tetragonal ordered GaP₀.₅Sb₀.₅(110) surface (I-42d, no. 122), 4.1 Å film; HISS (remark: doubtful: it includes the strain energy of another functional's geometry); E_surf: 0.56 J/m²
monoclinic Ag5 Au4 In1(100) surface (C2/m, no. 12), 7.2 Å film; DFT (PBEsol); E_surf: 1.18 J/m²
hexagonal C1 S1 Sc1 Y1(11-20) surface (P6₃mc, no. 186), 3.5 Å film; PET-OMat-S (machine-learned potential); E_surf: 1.08 J/m²
tetragonal Ag9 Cu1(110) surface (P4/m, no. 83), 4.5 Å film; PET-MAD-S 1.6 (machine-learned potential); E_surf: 1.17 J/m²
Sr2CuCrO3S (P4/nmm), (100) surface, 9.7 Å film; r2SCAN meta-GGA; E_surf: 1.02 J/m²
CaZn2Sn2 (I4/mmm), (100) surface, 9.0 Å film; OFR2 (remark: doubtful: it includes the strain energy of another functional's geometry); E_surf: 0.57 J/m²
orthorhombic Br3 Cl1 Cs2 Hg1(100) surface (Immm, no. 71), 5.4 Å film; r2SCAN meta-GGA; E_surf: 0.13 J/m²
Ir5Pt (P4/mmm), (101) surface, 10.6 Å film; HISS (remark: doubtful: it includes the strain energy of another functional's geometry); E_surf: 3.04 J/m²
monoclinic Ba1 N6(010) surface (P2₁/m, no. 11), 10.8 Å film; DFT (PBEsol); E_surf: 0.31 J/m²
orthorhombic Ba2 Cu3 O5(010) surface (Immm, no. 71), 5.9 Å film; HSE06 hybrid DFT (remark: doubtful: it includes the strain energy of another functional's geometry); E_surf: 0.73 J/m²
orthorhombic Cu1 Mo1 O4(100) surface (Cmcm, no. 63), 8.4 Å film; DFT (PBEsol); E_surf: 1.18 J/m²
tetragonal Cd1 Co1 O1 S1(101) surface (P4/nmm, no. 129), 10.2 Å film; CHGNet 0.3.0 (machine-learned potential); E_surf: 0.24 J/m²
β-SrCN2 (R-3m), (11-20) surface, 7.9 Å film; HSE06 hybrid DFT; E_surf: 0.58 J/m²
hexagonal Co(0001) surface (P6/mmm, no. 191), 3.2 Å film; MEAM (force field); E_surf: 1.85 J/m² [experiment: Co (phase not stated): mean surface energy 2.282 J/m² (high temperature, printed temperature unit doubtful)]
Li6NCl3 (P-3m1), (11-20) surface, 3.6 Å film; DFT (PBEsol); E_surf: 0.36 J/m²
orthorhombic Rh1 Sn4(110) surface (Ccce, no. 68), 11.1 Å film; PET-OMAD-S (machine-learned potential); E_surf: 0.79 J/m²
rhombohedral Cu1 Ni3(11-20) surface (R-3m, no. 166), 7.4 Å film; DFT (PBEsol); E_surf: 2.55 J/m²
orthorhombic Ag5 Sn1(010) surface (Cmmm, no. 65), 6.0 Å film; vdW-DF2; E_surf: 0.69 J/m²
ScBiSe3 (P21/m), (010) surface, 7.9 Å film; WC (remark: doubtful: it includes the strain energy of another functional's geometry); E_surf: 0.50 J/m²
tetragonal Mo4 Zr1(100) surface (I4/m, no. 87), 3.6 Å film; HSE06 hybrid DFT (remark: doubtful: it includes the strain energy of another functional's geometry); E_surf: 2.82 J/m²
rhombohedral Ag3 Al2 Cu2(11-20) surface (R3m, no. 160), 4.2 Å film; DFT-LDA (remark: doubtful: it includes the strain energy of another functional's geometry); E_surf: 1.42 J/m²
tetragonal Nb4 Pd1 Ta5(110) surface (P4/mmm, no. 123), 9.3 Å film; SevenNet-0 (machine-learned potential); E_surf: 2.22 J/m²
NiTeO4 (Imma), (110) surface, 4.3 Å film; DFT (PBEsol) (remark: not the ground state); E_surf: 0.70 J/m²
tetragonal Hf3 Mn4 Ta1(110) surface (P4/mmm, no. 123), 10.9 Å film; r2SCAN meta-GGA (remark: doubtful); E_surf: 1.83 J/m²